- Pt(MeCp)Me3 adsorbed on Mo(110), with half a layer of O in threefold hollows (2×1), not dissociated, surface concentration 0.89E14 cm-2: r2SCAN+rVV10 shortest nonbonded distance from adsorbate C to surface Mo 3.06 Å, largest change in Pt-C bond length on adsorption 0.036 Å, largest change in C-C bond length on adsorption 0.017 Å
- wurtzite GaN co-doped with Mg (33.3% of cation sites) and Nb (16.7% of cation sites), stress-free, Ga24Mg16Nb8N48 SQS supercell, one configuration: HSE06 on r2SCAN+rVV10 geometries (remark: this method missed its lab check) calculated band gap (counting any defect levels) 2.31 eV
- gaseous GeMe3(OAc), name: (acetato)trimethylgermane: binary-encounter-Bethe (BEB) theory on Hartree-Fock orbitals with an ωB97M-V threshold (remark: not checked against measurements) total electron-impact ionization cross section at 10 eV 0.0378 Å², total electron-impact ionization cross section at 12 eV 0.621 Å², total electron-impact ionization cross section at 15 eV 1.86 Å², total electron-impact ionization cross section at 20 eV 5.87 Å², total electron-impact ionization cross section at 30 eV 12.1 Å², total electron-impact ionization cross section at 50 eV 17.5 Å²
- a shorted capacitor of polar (Pca21) Hf0.5Zr0.5O2 (001) between W(110) electrodes, 8 cation planes thick, ordered alloy, bcc W strained to fit the film, abrupt single-domain model, polarization counted from cubic fluorite, with 1/6 O added for each outermost cation at its top interface, polarized toward the top interface, at the interface that the polarization points away from: r2SCAN+rVV10 (remark: not checked against measurements) distance from the film's outermost cations to the electrode's first plane 2.80 Å, buckling of the electrode's first plane 0.23 Å, Bader charge of the nearer half of the electrode 3.24 e/nm², mean Bader charge of the film's outermost O -1.25 e, greatest height of the film's O beyond its outermost cations 1.49 Å
- aq. reaction forming V(O)F(OH)2 plus V(O)(OH)3 from HF plus V(O)(OH)2(OV(O)(OH)2), undissociated species, c = 1 mol/L, pure H2O as implicit solvent only: PBE0-D3(BJ)/SMD//B3LYP-D4 (remark: checked against only a few measurements; the continuum hydrates HF too weakly) Gibbs energy of reaction at 25 °C -17.9 kJ/mol
- gaseous SnH2(C2H4), name: (ethylene)dihydridotin: binary-encounter-Bethe (BEB) theory on Hartree-Fock orbitals with an ωB97M-V threshold (remark: not checked against measurements) electron-impact ionization rate coefficient (Maxwellian electrons, kT = 2 eV) 8.6e-16 m³/s, electron-impact ionization rate coefficient (Maxwellian electrons, kT = 3 eV) 4.9e-15 m³/s, electron-impact ionization rate coefficient (Maxwellian electrons, kT = 5 eV) 2.4e-14 m³/s, electron-impact ionization rate coefficient (Maxwellian electrons, kT = 10 eV) 9.6e-14 m³/s
- the gas-phase dissociative ionization e⁻ + AsO2Br → AsOBr + O⁺ + 2 e⁻: ωB97M-V//ωB97X-D3(BJ) (remark: not checked against measurements) thermochemical threshold energy at 0 K 16.51 eV
- conversion of adsorbed CH3C(CH2)OH and adsorbed oxygen into adsorbed CH3C(CH)OH and adsorbed OH on Ru(0001): rev-vdW-DF2 (remark: this method missed its lab check) activation barrier from the separately adsorbed reactants 1.35 eV
- diamond cubic Si (Fd-3m), B on Si's site next to In on Si's site, charge -1, spin 1/2, about C3v symmetry, nucleus: Si with 4 Si at 2.36 Å, 6.33 Å from the atom with the most spin, mean of 3 alike: r2SCAN on HSE06 geometries net spin on the atom (in its Voronoi cell) 0.009 electrons
- amorphous In-Ga-Zn oxide (In:Ga:Zn = 3:1:1), In atom (bonded to 5 O; 3.90 Å from the defect) at an O vacancy holding two H (charge +2; as one H on metal and a hydroxyl; the missing O was bonded to 2 In and 2 Zn; nearest metals In at 2.0 Å, Zn at 2.2 Å, In at 2.4 Å, Zn at 2.7 Å and Zn at 3.1 Å): HSE06 on r2SCAN geometries (remark: such values missed their lab check, which had only other elements; a learned potential made the glass) quadrupole coupling C_Q of ¹¹⁵In 313 MHz
- Nb-substituted InGaZnO4 (R3m, 25% of the In sublattice, 3.1×10²¹ cm⁻³), crystal with Ga and Zn in separate layers, periodic array of neutral dopants, at the undoped r2SCAN lattice, site symmetry 3m, no spin-orbit coupling: TASK on r2SCAN geometries (remark: not checked against measurements; another form is close in energy, and other methods may prefer it; dopant states pin the Fermi level, so the carrier count is an estimate) Fermi level above the conduction band edge (undoped host with as many electrons in rigid bands) 0.918 eV, density of states at the Fermi level (undoped host with as many electrons in rigid bands) 1.5e+21 per eV per cm³
- 4H-SiC, hydrogen interstitial (H_i), most favourable atomic arrangement for each defect charge: HSE06 (remark: not checked against measurements) transition level above the valence band top at a hydrostatic volume change of -1.5% (+1/-1) 1.780 eV, transition level above the valence band top at a hydrostatic volume change of +1.5% (+1/-1) 1.764 eV, transition level above the valence band top at -2% biaxial strain in the (001) plane (+1/-1) 1.712 eV, transition level above the valence band top at +2% biaxial strain in the (001) plane (+1/-1) 1.656 eV, transition level above the valence band top at -1% strain under uniaxial stress along [100] in the most favourable orientation (+1/-1) 1.719 eV, transition level above the valence band top at +1% strain under uniaxial stress along [100] in the most favourable orientation (+1/-1) 1.751 eV